First-principles data

compound  system  theory  remark  result
Cl-atom loss on electron ionization of gaseous TaF3Cl2 (products: TaF3Cl⁺ + Cl + 2 e⁻)  -  CCSD(T)//ωB97X-D3(BJ)  not checked against measurements  thermochemical onset at 0 K 11.64 eV
CsCl-type NiAl  phosphorus substituting for aluminum (PAl)  r2SCAN  not checked against measurements  triply degenerate eigenvalue of the elastic dipole tensor (> 0 for dilatation of the crystal) -2.1 eV
hydroxylated wurtzite ZnO(0001), with 5.6 bridging OH per nm²  O atom (in C2H5O; bonded to C, and to Zn of the surface; accepting 2 H bonds from O) of reacted EtOH (split into C2H5O (on Zn) and H (on O)), coverage 0.92 per nm²  r2SCAN+rVV10  the slab has an unscreened polarization field; other products may be lower  internuclear distance of the oxygen-carbon bond 1.40 Å; adsorbate–substrate bond distance d(O–Zn) 1.96 Å; closest H···acceptor contact distance in hydrogen bonds received from O–H groups 1.52 Å; height along the surface normal, measured from the adsorbate-free slab's topmost heavy atom 0.7 Å
NH2/NH-terminated β-Si3N4(0001) with 6.0 NH2 nm⁻² and 6.0 NH nm⁻²  Hf atom (in H6HfN3; bonded to 3 N, and to 2 N of the surface) of the adsorbed product of the step N-Hf(NH2)2(NEtMe)* + NH3 → N-Hf(NH2)3* + HNEtMe (earlier: Hf(NEtMe)4 binds at N-H and loses NEtMe as HNEtMe, then NH3 replaces the grafted group's NEtMe with NH2, releasing HNEtMe (twice)), surface coverage 0.67 nm⁻²  r2SCAN ΔSCF on r2SCAN+rVV10 geometries  not checked against measurements; the product may have lower forms; less sure for a transition metal in a compound  Hf 4f7/2 BE shift (ref. Hf bound to 4 N in gaseous TEMAH) -0.65 eV; initial-state part of the Hf 4f7/2 shift (relative to Hf bonded to 4 N in gaseous Hf(NEtMe)4) -0.17 eV; final-state (screening) part of the Hf 4f7/2 shift (relative to Hf bonded to 4 N in gaseous Hf(NEtMe)4) -0.48 eV